* α-quartz GeO2 [P3121], interstitial Pd: r²SCAN with HSE06 band edges (remark: a lower state may be missing; less sure for a partly filled d or f shell; the host's gap may be too narrow) (0/+) level relative to the valence band maximum 3.81 eV, (0/+) level's depth below the conduction band minimum 1.67 eV
* amorphous InZnO_x (In/Zn = 1/5), In atom (bonded to 5 O; 3.38 Å from the defect) at an O vacancy holding two H (charge 0; as two H on metals; the missing O was bonded to 4 Zn; nearest metals Zn at 1.9 Å, Zn at 1.9 Å, Zn at 2.3 Å, Zn at 2.4 Å and Zn at 3.1 Å): r2SCAN meta-GGA (remark: such values missed their lab check, which had only other elements; a learned potential made the glass) quadrupole coupling constant C_Q of ¹¹⁵In -154 MHz, quadrupolar asymmetry parameter η_Q 0.87